First-principles data

## amorphous 1:1:4 indium-gallium-zinc oxide, O atom (bonded to 1 In and 2 Zn; 2.95 Å from the defect) at interstitial H (charge -1; as a hydroxyl; nearest metals Zn at 2.5 Å, In at 2.6 Å, Zn at 2.9 Å, In at 2.9 Å and Zn at 3.4 Å)
r2SCAN meta-GGA results
remark: not checked against measurements; a learned potential made the glass; metals trap two of the electrons, and in HSE06 such forms are almost never as stable as charge +1; includes a lasting rearrangement of the glass; without the cell's charged background, about 0.2 eV higher per unit of positive charge; with the core hole its sign may differ
ΔEB(O 1s, initial state) with respect to the pristine-film O average: 0.07 eV
change in the atom's initial-state O 1s binding energy on introducing the defect: 0.20 eV

## amorphous In-Zn-O with In:Zn = 5:1, O atom (bonded to 3 In and 1 Zn; 2.72 Å from the defect) at interstitial H (charge -1; as H on metal; nearest metals In at 1.9 Å, In at 2.0 Å, Zn at 2.7 Å, In at 3.2 Å and In at 3.4 Å)
r2SCAN meta-GGA results
remark: not checked against measurements; a learned potential made the glass; usually not the lowest form at this charge; without the cell's charged background, about 0.2 eV higher per unit of positive charge; with the core hole its sign may differ
ΔEB(O 1s, initial state) with respect to the pristine-film O average: -0.06 eV
change in the atom's initial-state O 1s binding energy on introducing the defect: -0.39 eV

## amorphous 2:3:1 indium-gallium-zinc oxide, O atom (bonded to 3 In and 1 Zn; 3.02 Å from the defect) at an O vacancy holding one H (charge +1; as H on metal; the missing O was bonded to 2 In and 2 Ga; nearest metals Ga at 1.9 Å, In at 2.3 Å, Ga at 2.5 Å, In at 2.8 Å and Ga at 3.6 Å)
r2SCAN meta-GGA results
remark: not checked against measurements; a learned potential made the glass; without the cell's charged background, about 0.2 eV higher per unit of positive charge; with the core hole its sign may differ
ΔEB(O 1s, initial state) with respect to the pristine-film O average: -0.03 eV
change in the atom's initial-state O 1s binding energy on introducing the defect: 0.32 eV

## amorphous In-Ga-Zn oxide (In:Ga:Zn = 10:1:1), O atom (bonded to 1 In and 3 Zn; 3.45 Å from the defect) at an O vacancy (charge 0; the missing O was bonded to 3 In and 1 Zn; nearest metals In at 2.1 Å, In at 2.1 Å, Zn at 2.6 Å, In at 2.9 Å and Zn at 3.7 Å)
r2SCAN meta-GGA results
remark: not checked against measurements; a learned potential made the glass; with the core hole its sign may differ
ΔEB(O 1s, initial state) with respect to the pristine-film O average: 0.00 eV
change in the atom's initial-state O 1s binding energy on introducing the defect: 0.12 eV

## amorphous Ga-Zn-O with Ga:Zn = 5:1, O atom (bonded to 2 Ga and 1 Zn; 2.94 Å from the defect) at an O vacancy holding two H (charge 0; as two H on metals; the missing O was bonded to 3 Ga; nearest metals Ga at 1.8 Å, Ga at 2.1 Å, Ga at 2.2 Å, Ga at 3.1 Å and Zn at 3.4 Å)
r2SCAN meta-GGA results
remark: not checked against measurements; a learned potential made the glass; with the core hole its sign may differ
ΔEB(O 1s, initial state) with respect to the pristine-film O average: 0.12 eV
change in the atom's initial-state O 1s binding energy on introducing the defect: 0.22 eV

## amorphous Ga-Zn-O with Ga:Zn = 1:2, O atom (bonded to 4 Zn; 2.74 Å from the defect) at interstitial H (charge -1; as a hydroxyl; nearest metals Zn at 2.4 Å, Zn at 2.4 Å, Zn at 2.4 Å, Zn at 2.7 Å and Ga at 2.9 Å)
r2SCAN meta-GGA results
remark: not checked against measurements; a learned potential made the glass; it may ionize in a larger cell; metals trap two of the electrons, and in HSE06 such forms are almost never as stable as charge +1; includes a lasting rearrangement of the glass; without the cell's charged background, about 0.2 eV higher per unit of positive charge; with the core hole its sign may differ
ΔEB(O 1s, initial state) with respect to the pristine-film O average: -0.76 eV
change in the atom's initial-state O 1s binding energy on introducing the defect: 0.04 eV

## amorphous 3:2:1 indium-gallium-zinc oxide, O atom (bonded to 3 In and 1 Zn; 2.78 Å from the defect) at an O vacancy with one H 3.5 Å away (charge -1; as H on metal; the missing O was bonded to 1 Ga and 3 Zn; the metals nearest to the vacant site are Zn at 1.5 Å, Ga at 1.7 Å, Zn at 2.0 Å, In at 3.3 Å and Ga at 3.5 Å)
r2SCAN meta-GGA results
remark: not checked against measurements; a learned potential made the glass; metals trap two of the electrons, and in HSE06 such forms are almost never as stable as charge +1; without the cell's charged background, about 0.2 eV higher per unit of positive charge; with the core hole its sign may differ
ΔEB(O 1s, initial state) with respect to the pristine-film O average: -0.07 eV
change in the atom's initial-state O 1s binding energy on introducing the defect: 0.12 eV

## amorphous Ga-Zn-O with Ga:Zn = 1:1, O atom (bonded to 2 Ga and 1 Zn; 3.75 Å from the defect) at an O vacancy holding one H (charge +1; as H on metal; the missing O was bonded to 2 Ga and 1 Zn; nearest metals Ga at 1.8 Å, Ga at 1.9 Å, Zn at 2.6 Å, Zn at 2.9 Å and Ga at 3.3 Å)
r2SCAN meta-GGA results
remark: not checked against measurements; a learned potential made the glass; without the cell's charged background, about 0.2 eV higher per unit of positive charge; with the core hole its sign may differ
ΔEB(O 1s, initial state) with respect to the pristine-film O average: -0.26 eV
change in the atom's initial-state O 1s binding energy on introducing the defect: -0.11 eV

## amorphous In-Zn-O with In:Zn = 1:1, O atom (bonded to 1 In and 2 Zn; 3.68 Å from the defect) at interstitial H (charge +1; as a hydroxyl; nearest metals Zn at 2.5 Å, Zn at 2.6 Å, Zn at 2.6 Å, In at 2.6 Å and In at 2.8 Å)
r2SCAN meta-GGA results
remark: not checked against measurements; a learned potential made the glass; without the cell's charged background, about 0.2 eV higher per unit of positive charge; with the core hole its sign may differ
ΔEB(O 1s, initial state) with respect to the pristine-film O average: -0.05 eV
change in the atom's initial-state O 1s binding energy on introducing the defect: -0.02 eV

## amorphous In-Ga-Zn oxide (In:Ga:Zn = 2:1:3), O atom (bonded to 3 In and 1 Zn; 3.91 Å from the defect) at interstitial H (charge -1; as H on metal; nearest metals Zn at 1.6 Å, In at 1.9 Å, In at 3.1 Å, In at 3.3 Å and Zn at 3.5 Å)
r2SCAN meta-GGA results
remark: not checked against measurements; a learned potential made the glass; usually not the lowest form at this charge; without the cell's charged background, about 0.2 eV higher per unit of positive charge; with the core hole its sign may differ
ΔEB(O 1s, initial state) with respect to the pristine-film O average: 0.10 eV
change in the atom's initial-state O 1s binding energy on introducing the defect: 0.06 eV

## amorphous In-Zn oxide (In:Zn = 1:5), O atom (of a hydroxyl; neighbours Zn at 1.97 Å (which has 4 O), Zn at 2.01 Å (4 O), Zn at 2.02 Å (4 O); H at 1.032 Å; 1.03 Å from the defect) at interstitial H (charge +1; as a hydroxyl; nearest metals Zn at 2.3 Å, Zn at 2.3 Å, Zn at 2.6 Å, Zn at 2.6 Å and Zn at 2.7 Å)
r2SCAN meta-GGA results
remark: not checked against measurements; a learned potential made the glass; without the cell's charged background, about 0.2 eV higher per unit of positive charge; with the core hole its sign may differ
ΔEB(O 1s, initial state) with respect to the pristine-film O average: 0.37 eV
change in the atom's initial-state O 1s binding energy on introducing the defect: 0.72 eV

## amorphous In-Zn-O with In:Zn = 1:3, O atom (neighbours Zn at 1.90 Å (which has 3 O), Zn at 2.01 Å (4 O), Zn at 2.02 Å (4 O), Zn at 2.04 Å (4 O); 2.41 Å from the defect) at an O vacancy (charge +2; the missing O was bonded to 4 Zn; nearest metals Zn at 1.9 Å, Zn at 2.1 Å, Zn at 2.4 Å, Zn at 2.9 Å and Zn at 2.9 Å)
r2SCAN meta-GGA results
remark: not checked against measurements; a learned potential made the glass; without the cell's charged background, about 0.2 eV higher per unit of positive charge; with the core hole its sign may differ
ΔEB(O 1s, initial state) with respect to the pristine-film O average: 0.33 eV
change in the atom's initial-state O 1s binding energy on introducing the defect: 0.81 eV

## amorphous Ga-Zn-O with Ga:Zn = 2:1, O atom (bonded to 1 Ga and 2 Zn; 3.52 Å from the defect) at an O vacancy with one H 3.0 Å away (charge -1; as H on metal; the missing O was bonded to 2 Ga and 2 Zn; the metals nearest to the vacant site are Ga at 1.1 Å, Ga at 1.7 Å, Zn at 2.5 Å, Ga at 3.2 Å and Zn at 3.4 Å)
r2SCAN meta-GGA results
remark: not checked against measurements; a learned potential made the glass; metals trap two of the electrons; includes a lasting rearrangement of the glass; without the cell's charged background, about 0.2 eV higher per unit of positive charge; with the core hole its sign may differ
ΔEB(O 1s, initial state) with respect to the pristine-film O average: 0.20 eV
change in the atom's initial-state O 1s binding energy on introducing the defect: 0.20 eV

## amorphous Ga-Zn-O with Ga:Zn = 1:5, O atom (bonded to 1 Ga and 2 Zn; 2.92 Å from the defect) at interstitial H (charge +1; as a hydroxyl; nearest metals Zn at 2.4 Å, Ga at 2.5 Å, Zn at 2.6 Å, Ga at 2.6 Å and Zn at 2.8 Å)
r2SCAN meta-GGA results
remark: not checked against measurements; a learned potential made the glass; without the cell's charged background, about 0.2 eV higher per unit of positive charge; with the core hole its sign may differ
ΔEB(O 1s, initial state) with respect to the pristine-film O average: -0.52 eV
change in the atom's initial-state O 1s binding energy on introducing the defect: 0.01 eV

## amorphous In-Ga-O with In:Ga = 2:1, O atom (bonded to 2 In and 1 Ga; 3.37 Å from the defect) at an O vacancy (charge +2; the missing O was bonded to 2 In and 2 Ga; nearest metals In at 1.8 Å, Ga at 2.1 Å, In at 2.2 Å, Ga at 2.6 Å and Ga at 3.4 Å)
r2SCAN meta-GGA results
remark: not checked against measurements; a learned potential made the glass; includes a lasting rearrangement of the glass; without the cell's charged background, about 0.2 eV higher per unit of positive charge; with the core hole its sign may differ
ΔEB(O 1s, initial state) with respect to the pristine-film O average: 0.14 eV
change in the atom's initial-state O 1s binding energy on introducing the defect: 0.33 eV

## amorphous In-Ga-O with In:Ga = 1:1, O atom (bonded to 1 In and 2 Ga; 2.86 Å from the defect) at interstitial H (charge -1; as a hydroxyl; nearest metals In at 2.4 Å, Ga at 2.6 Å, In at 2.8 Å, Ga at 3.1 Å and Ga at 3.3 Å)
r2SCAN meta-GGA results
remark: not checked against measurements; a learned potential made the glass; metals trap two of the electrons, and in HSE06 such forms are almost never as stable as charge +1; without the cell's charged background, about 0.2 eV higher per unit of positive charge; with the core hole its sign may differ
ΔEB(O 1s, initial state) with respect to the pristine-film O average: -0.38 eV
change in the atom's initial-state O 1s binding energy on introducing the defect: 0.08 eV

## amorphous 1:4:1 indium-gallium-zinc oxide, O atom (bonded to 1 In, 1 Ga and 1 Zn; 3.39 Å from the defect) at interstitial H (charge -1; as a hydroxyl; nearest metals Ga at 2.4 Å, Ga at 2.4 Å, Ga at 2.5 Å, In at 2.6 Å and Ga at 2.8 Å)
r2SCAN meta-GGA results
remark: not checked against measurements; a learned potential made the glass; metals trap two of the electrons, and in HSE06 such forms are almost never as stable as charge +1; includes a lasting rearrangement of the glass; without the cell's charged background, about 0.2 eV higher per unit of positive charge; with the core hole its sign may differ
ΔEB(O 1s, initial state) with respect to the pristine-film O average: -0.46 eV
change in the atom's initial-state O 1s binding energy on introducing the defect: 0.03 eV

## amorphous 1:3:2 indium-gallium-zinc oxide, O atom (neighbours Zn at 1.98 Å (which has 5 O), In at 2.05 Å (5 O), In at 2.14 Å (6 O), In at 2.21 Å (6 O)), melt-quench model no. 6, without defects
r2SCAN meta-GGA results
remark: not checked against measurements; a learned potential made the glass
ΔEB(O 1s, initial state) with respect to the pristine-film O average: -0.02 eV

## am-In2O3, O atom (bonded to 3 In; 2.05 Å from the defect) at interstitial H (charge -1; as a hydroxyl; nearest metals In at 2.5 Å, In at 2.6 Å, In at 2.7 Å, In at 2.9 Å and In at 3.0 Å)
r2SCAN meta-GGA results
remark: not checked against measurements; a learned potential made the glass; it may ionize in a larger cell; metals trap two of the electrons, and in HSE06 such forms are almost never as stable as charge +1; without the cell's charged background, about 0.2 eV higher per unit of positive charge; with the core hole its sign may differ
ΔEB(O 1s, initial state) with respect to the pristine-film O average: -0.15 eV
change in the atom's initial-state O 1s binding energy on introducing the defect: 0.08 eV

## amorphous In-Zn-O with In:Zn = 1:2, O atom (of a hydroxyl; neighbours Zn at 2.07 Å (which has 4 O), In at 2.17 Å (5 O), Zn at 2.21 Å (4 O); H at 0.974 Å; 0.97 Å from the defect) at an O vacancy holding two H (charge +2; as one H on metal and a hydroxyl; the missing O was bonded to 2 In and 2 Zn; nearest metals In at 2.1 Å, Zn at 2.1 Å, Zn at 2.4 Å, In at 2.8 Å and Zn at 3.0 Å)
r2SCAN meta-GGA results
remark: not checked against measurements; a learned potential made the glass; without the cell's charged background, about 0.2 eV higher per unit of positive charge; with the core hole its sign may differ
ΔEB(O 1s, initial state) with respect to the pristine-film O average: 1.05 eV
change in the atom's initial-state O 1s binding energy on introducing the defect: 1.50 eV

## amorphous In-Ga-O with In:Ga = 1:2, O atom (bonded to 3 Ga; 3.33 Å from the defect) at an O vacancy (charge 0; the missing O was bonded to 3 Ga; nearest metals Ga at 1.6 Å, Ga at 2.0 Å, Ga at 2.1 Å, In at 3.3 Å and Ga at 3.4 Å)
r2SCAN meta-GGA results
remark: not checked against measurements; a learned potential made the glass; includes a lasting rearrangement of the glass; with the core hole its sign may differ
ΔEB(O 1s, initial state) with respect to the pristine-film O average: 0.50 eV
change in the atom's initial-state O 1s binding energy on introducing the defect: 0.28 eV

## amorphous 1:2:1 indium-gallium-zinc oxide, O atom (bonded to 2 In, 1 Ga and 1 Zn; to 2 In and 2 Ga without the defect; 2.30 Å from the defect) at an O vacancy holding one H (charge +1; as H on metal; the missing O was bonded to 1 In and 2 Zn; nearest metals Zn at 1.9 Å, In at 1.9 Å, Zn at 1.9 Å, Ga at 3.5 Å and Ga at 3.7 Å)
r2SCAN meta-GGA results
remark: not checked against measurements; a learned potential made the glass; includes a lasting rearrangement of the glass; without the cell's charged background, about 0.2 eV higher per unit of positive charge; with the core hole its sign may differ
ΔEB(O 1s, initial state) with respect to the pristine-film O average: -0.10 eV
change in the atom's initial-state O 1s binding energy on introducing the defect: -0.21 eV

## amorphous In-Ga-O with In:Ga = 3:1, O atom (bonded to 2 In and 1 Ga; 3.12 Å from the defect) at an O vacancy (charge 0; the missing O was bonded to 2 In and 1 Ga; nearest metals In at 1.6 Å, Ga at 1.6 Å, In at 2.3 Å, In at 3.2 Å and Ga at 3.5 Å)
r2SCAN meta-GGA results
remark: not checked against measurements; a learned potential made the glass; with the core hole its sign may differ
ΔEB(O 1s, initial state) with respect to the pristine-film O average: 0.53 eV
change in the atom's initial-state O 1s binding energy on introducing the defect: 0.00 eV

## amorphous In-Ga-O with In:Ga = 1:5, O atom (bonded to 3 Ga; 3.18 Å from the defect) at an O vacancy (charge +2; the missing O was bonded to 3 Ga; nearest metals Ga at 1.6 Å, Ga at 2.4 Å, Ga at 3.1 Å, In at 3.3 Å and Ga at 3.6 Å)
r2SCAN meta-GGA results
remark: not checked against measurements; a learned potential made the glass; includes a lasting rearrangement of the glass; without the cell's charged background, about 0.2 eV higher per unit of positive charge; with the core hole its sign may differ
ΔEB(O 1s, initial state) with respect to the pristine-film O average: 0.50 eV
change in the atom's initial-state O 1s binding energy on introducing the defect: -0.32 eV